Al$_5$InP$_3$As$_3$(010) (Cm), 6.0 Å thick film
functional: HSE06@PBE
VBM depth below vacuum: 5.87 eV

TlI (Fm-3m), (001) surface, 10.7 Å film
functional: revPBE
VBM depth below vacuum: 5.42 eV
observed: TlI (Cmcm): ionisation energy 5.6 eV (photoelectric emission)

InAs, (110) film, about 9 Å thick
functional: DFT (PBEsol)
VBM depth below vacuum: 4.92 eV

Sc$_2$PCl$_2$I, sheet
functional: hybrid DFT (HSE06)
VBM depth below vacuum: 4.97 eV

PbSnO$_2$ (P2$_1$/m), sheet, 2-layer
functional: HSE06@PBE
VBM depth below vacuum: 4.71 eV

α-SnS (Pnma), (110) surface, 9.5 Å film
functional: MS2
VBM depth below vacuum: 5.13 eV
observed: SnS (Pnma): ionisation energy 4.71 eV (single crystal, 300 K, XPS)

SnBiSbTe4, sheet
functional: DFT (PBE)
VBM depth below vacuum: 5.05 eV

tetragonal SiS2 (I-42d), (110) surface, 11.4 Å film
functional: DFT (PBE)
VBM depth below vacuum: 6.77 eV

YAl$_3$N$_4$(100) (C2/m), 14.8 Å thick film
functional: HSE06@PBE
VBM depth below vacuum: 4.43 eV

magnesium tungsten oxide(110) (I4$_1$/amd), 4.8 Å thick film
functional: DFT (LDA)
VBM depth below vacuum: 7.67 eV

Pb$_3$C$_2$Ge(11$\bar{2}$0) (P3m1), 4.0 Å thick film
functional: DFT (PBE)
VBM depth below vacuum: 4.64 eV

Na$_2$Zn$_2$S$_3$(010) (P2$_1$/c), 7.1 Å thick film
functional: SCAN
VBM depth below vacuum: 5.04 eV

SiGe(0001) (R$\bar{3}$m), hydrogen-terminated film, 12.9 Å thick
functional: DFT (PBE)
VBM depth below vacuum: 4.64 eV

H4CdZnO4 (P2/m), sheet, 1 layer
functional: HSE06@PBE
VBM depth below vacuum: 5.53 eV

SnCd$_2$F$_6$(100) (I4/mmm), 5.9 Å thick film
functional: DFT (PBE)
VBM depth below vacuum: 5.78 eV

zinc telluride(10$\bar{1}$0) (P6$_4$22), 13.5 Å thick film
functional: HSE06@PBE
VBM depth below vacuum: 5.26 eV
observed: ZnTe (F-43m): ionisation energy 5.79 eV